According to r2SCAN meta-GGA, La3Ag4Si2 in C2/m has a colour CIELAB (L*) of 75, a colour CIELAB (a*) of 2, a colour CIELAB (b*) of 3 and a colour CIELAB (C*) of 4.
At the r²SCAN+U level, MgMoF6 in R-3 shows a hole mass (in the ab plane) of 24 m_e and a hole mass (along c) of 14 m_e.
According to r²SCAN+U+rVV10, MoF5 in Pbcm has an electron density of states mass of 24 m_e, an effective density of conduction states at 300 K of 2.9e+21 per cm³, a distance to the next conduction band of its spin of 0.00 eV, a hole mass of 18 m_e, a hole density of states mass of 23 m_e and an effective density of valence states at 300 K of 2.8e+21 per cm³.
At the HSE06 hybrid DFT level, LaCo3Ni2 in P6/mmm shows a computed band gap of 0.0 eV.
According to r2SCAN meta-GGA, Nb2MoIn in P4/mmm has a mean Bader basin volume (Nb) of 16.5 Å³, a mean Bader basin volume (Mo) of 18.3 Å³ and a mean Bader basin volume (In) of 21.4 Å³.
At the r2SCAN meta-GGA level, Cr5Si in Cmmm shows a nearest neighbours (Cr–Cr) of 2.48 Å and a nearest neighbours (Cr–Si) of 2.52 Å.
According to r²SCAN+rVV10 shifted to the HSE06 gap, Sc2Br2Cl in C2/m has a refractive index at long wavelengths of 2.63, an electronic permittivity of 6.89, a refractive index at 589 nm of 1.75, a birefringence at long wavelengths of 0.113, a birefringence at 589 nm of 0.569 and an onset of direct absorption at 1 per μm of 1.31 eV.
According to r2SCAN meta-GGA, VNi6Pt2 in C2/m has an elastic constant (C44) of 125 GPa, an elastic constant (C55) of 127 GPa, an elastic constant (C66) of 148 GPa, an elastic constant (C15) of 3.3 GPa, an elastic constant (C25) of 3.0 GPa and an elastic constant (C35) of -3.3 GPa.